Computed values

According to PBEsol, the (100) surface plane of RuCuAl$_4$ (I422) (t$_{film}$ = 5.9 Å) has a work function of 4.13 eV.

At the PBEsol level, the (110) surface of L10 FePt (P4/mmm) (5.7 Å film) shows a specific surface energy of 2.55 J/m^2.

At the PBEsol level, a neutral Se-on-Sb antisite in a sheet of Sb2Se3 (35-atom cell) shows a theoretical largest eigenvalue gap in the neighborhood of the Fermi level of 0.292 eV and a theoretical gap between the highest occupied and lowest unoccupied levels of 0.000 eV.

According to PBE, CaSiO3 (R-3c) has a theoretical bandgap energy of 3.60 eV.

According to PBEsol, a C atom occupying an As lattice site (C$_\text{As}$) in a sheet of BAs (1 in every 16 substituted) has a substitution energy of 0.68 eV.

According to PBE+D3(BJ), ordered Hf$_{0.5}$Ti$_{0.5}$SSe (P-3m1) (remark: doubtful) has a density of states N(E) averaged over approximately E$_F$ ± 0.4 eV of 0.246 states/eV per atom.

According to PBEsol, a Cu atom occupying a Zn lattice site (Cu$_\text{Zn}$) (site 1 of 3) in ordered Mg$_{0.125}$Cd$_{0.375}$Zn$_{0.5}$O (Cm) (25% Cu-doped) has a cell parameter a of 11.90 Å, a lattice parameter b of 6.656 Å, a length of lattice vector c of 5.300 Å, an avg. dopant–NN distance (4 neighbors) of 1.989 Å and a relative change in volume per atom of -0.979 %.

At the PBEsol level, ordered Al$_{0.75}$Ga$_{0.25}$Sb$_{0.75}$As$_{0.25}$ (R3m) shows a volume of 27.5 Å³ per atom.

According to PBE+D3(BJ), a neutral S-on-Sb antisite (S$_\text{Sb}$) (3-fold site) in Sb$_2$S$_3$ (C2/m) (in the antimony-rich limit, using a cell of 30 atoms) has a formation energy E$_f$ of 2.05 eV.

At the r2SCAN level, a neutral missing Al atom (v$_\text{Al}$) in AlGaO$_3$ (R3c) (40 atoms per supercell) shows a total spin moment m$_s$ of the cell of 3 μ_B and a maximum site-projected spin moment of 0.530 μ_B.

At the PET-OMat-S (machine-learned potential) level, the (010) surface of WPSb (Cmc21) (18.1 Å film) shows a specific surface energy of 0.86 J/m^2.

At the r2SCAN level, Mg$_2$AlTaO$_6$ (Fm-3m) (remark: doubtful: it includes the strain energy of another functional's geometry) shows an E$_f$ of -2.69 eV per atom.